Calculations on AlCpCl adsorbed on Al-terminated Al3Ti(110) with rev-vdW-DF2 yield a shortest bond from adsorbate Al to surface Ti of 2.58 Å, a shortest bond from adsorbate Al to surface Al of 2.83 Å, a shortest bond from adsorbate Cl to surface Al of 2.44 Å, a longest C-C bond length within the adsorbate of 1.45 Å, a longest Al-C bond length within the adsorbate of 2.49 Å and a Al-Cl bond length within the adsorbate of 2.36 Å.